First-principles data

MoOF₄ + HI → MoOF₃I + HF (gas-phase protonolysis)
functional: ωB97X-D3(BJ)
reacting Mo-F bond length in reactant 1: 1.84 angstrom
Mayer bond order in reactant 1 of the Mo–F bond involved in the reaction: 0.90
atomic charge of Mo in the first reactant from Hirshfeld population analysis: 1.13 e
r(H-I) for the reacting bond of reactant 2: 1.61 angstrom
Mayer bond order of the reacting H-I bond in the second reactant: 0.99

gaseous MoF2(NH2)⁺, triplet, cation of: amidodifluoromolybdenum
functional: ωB97X-D3(BJ)
Mo–F distance (center to ligand): 1.800 angstrom
r(Mo-N): 1.850 angstrom
θ(F–Mo–F): 115 °
F-Mo-N bond angle: 122 °

product complex for the gas-phase abstraction reaction MoOF₄ + SiH₃ → MoOF₃ + SiH₃F, 2S+1 = 2
functional: ωB97X-D3(BJ)
interatomic distance R(Mo-F) for the bond cleaved during the reaction: 2.24 angstrom
molybdenum-fluorine bond order from Mayer analysis for the bond that the reaction breaks: 0.20
Si-F internuclear distance for the bond formed in going from reactants to products: 1.67 angstrom
Mayer bond order of the Si–F bond formed in the reaction: 0.81

transition state (TS) for gas-phase formation of Mo(NHSi(OSiH₃)₃)F₅ and HF from MoF₆ and Si(NH₂)(OSiH₃)₃, singlet path; second reactant: a molecular model of an amino group on oxide; surface modeled: silicon oxynitride
functional: ωB97X-D3(BJ)
length of the Mo-F bond being cleaved: 2.35 angstrom
Mo–F Mayer BO (bond being broken): 0.43
length of the H-N bond being cleaved: 1.44 angstrom
H–N Mayer BO (bond being broken): 0.22
Mo-N distance (forming bond): 2.05 angstrom
Mayer bond order of the forming Mo-N bond: 0.91

intermediate in the gas-phase formation of MoClF₄ and Al(CH₃)₂F from MoF₅ and Al(CH₃)₂Cl via ligand exchange, doublet, with both the old and the new bonds
functional: ωB97X-V
interatomic distance R(Mo-F) for the bond cleaved during the reaction: 2.07 angstrom
molybdenum-fluorine bond order from Mayer analysis for the bond that the reaction breaks: 0.39
interatomic distance R(Al-Cl) for the bond cleaved during the reaction: 2.38 angstrom
aluminum-chlorine bond order from Mayer analysis for the bond that the reaction breaks: 0.48
Mo-Cl internuclear distance for the bond formed in going from reactants to products: 2.47 angstrom
Mayer bond order of the Mo–Cl bond formed in the reaction: 0.73

bimolecular gas-phase exchange MoF₆ + SiH₂Cl₂ → MoClF₅ + SiH₂ClF
functional: ωB97X-D3(BJ)
reacting Mo-F bond length in reactant 1: 1.82 angstrom
Mayer bond order in reactant 1 of the Mo–F bond involved in the reaction: 0.97
atomic charge of Mo in the first reactant from Hirshfeld population analysis: 1.15 e
r(Si-Cl) for the reacting bond of reactant 2: 2.04 angstrom
Mayer bond order of the reacting Si-Cl bond in the second reactant: 1.18
Hirshfeld charge of the silicon atom in the second reactant: 0.35 e

gas-phase abstraction pathway from MoF₆ + CH₃ to MoF₅ + CH₃F
functional: ωB97X-D3(BJ)
reacting Mo-F bond length in reactant 1: 1.82 angstrom
Mayer bond order in reactant 1 of the Mo–F bond involved in the reaction: 0.97
atomic charge of Mo in the first reactant from Hirshfeld population analysis: 1.15 e

saddle point for the gas-phase MoOF₄ + HCl → MoOClF₃ + HF protonolysis reaction, on the singlet potential energy surface
functional: ωB97X-D3(BJ)
length of the Mo-F bond being cleaved: 2.10 angstrom
Mo–F Mayer BO (bond being broken): 0.44
length of the H-Cl bond being cleaved: 1.59 angstrom
H–Cl Mayer BO (bond being broken): 0.45
Mo-Cl distance (forming bond): 2.61 angstrom
Mayer bond order of the forming Mo-Cl bond: 0.60

reaction MoOF₄(g) + SiH₄(g) → MoO(SiH₃)F₃(g) + HF(g)
functional: ωB97X-D3(BJ)
reacting Mo-F bond length in reactant 1: 1.84 angstrom
Mayer bond order in reactant 1 of the Mo–F bond involved in the reaction: 0.90
atomic charge of Mo in the first reactant from Hirshfeld population analysis: 1.13 e
r(H-Si) for the reacting bond of reactant 2: 1.48 angstrom
Mayer bond order of the reacting H-Si bond in the second reactant: 0.96

MoF₆ + N₂H₄ → Mo(NH₂NH)F₅ + HF (gas-phase protonolysis)
functional: ωB97X-D3(BJ)
reacting Mo-F bond length in reactant 1: 1.82 angstrom
Mayer bond order in reactant 1 of the Mo–F bond involved in the reaction: 0.97
atomic charge of Mo in the first reactant from Hirshfeld population analysis: 1.15 e
r(H-N) for the reacting bond of reactant 2: 1.02 angstrom
Mayer bond order of the reacting H-N bond in the second reactant: 0.99

gas-phase reaction MoOF4 + SiCl(OSiH3)3 → MoOClF3 + SiF(OSiH3)3, second reactant: a molecular model of a chloride; surface modeled: silica
functional: ωB97X-D3(BJ)
reacting Mo-F bond length in reactant 1: 1.84 angstrom
Mayer bond order in reactant 1 of the Mo–F bond involved in the reaction: 0.90
atomic charge of Mo in the first reactant from Hirshfeld population analysis: 1.13 e
r(Si-Cl) for the reacting bond of reactant 2: 2.06 angstrom
Mayer bond order of the reacting Si-Cl bond in the second reactant: 1.12
Hirshfeld partial charge on Si at the reaction site of the second reactant: 0.57 e

the transition state of the gas-phase reaction MoOF4 + cyclo[CH2SiH2CH2SiH2] → MoO(CH2SiH2CH2SiH2F)F3, singlet path; second reactant: a molecular model of a carbosilane ring of two Si; surface modeled: a low-k organosilicate
functional: ωB97X-V
length of the Mo-F bond being cleaved: 2.15 angstrom
Mo–F Mayer BO (bond being broken): 0.33
length of the Si-C bond being cleaved: 2.24 angstrom
Si–C Mayer BO (bond being broken): 0.47
Mo-C distance (forming bond): 2.25 angstrom
Mayer bond order of the forming Mo-C bond: 0.74

gaseous MoF2Cl3, name: trichlorodifluoromolybdenum
functional: ωB97X-D3(BJ)
Mo–F distance (center to ligand): 1.800 angstrom
shortest center-to-ligand Mo-Cl distance: 2.207 angstrom
center-to-ligand d_max(Mo–Cl): 2.283 angstrom
smallest Cl–Mo–Cl bond angle: 92 °
largest angle subtended at Mo by two Cl atoms: 176 °
smallest ∠(Cl–Mo–F): 89 °

protolysis reaction MoF₆(g) + HN(CH₃)₂(g) → Mo(N(CH₃)₂)F₅(g) + HF(g)
functional: ωB97X-D3(BJ)
reacting Mo-F bond length in reactant 1: 1.82 angstrom
Mayer bond order in reactant 1 of the Mo–F bond involved in the reaction: 0.97
atomic charge of Mo in the first reactant from Hirshfeld population analysis: 1.15 e
r(H-N) for the reacting bond of reactant 2: 1.01 angstrom
Mayer bond order of the reacting H-N bond in the second reactant: 0.98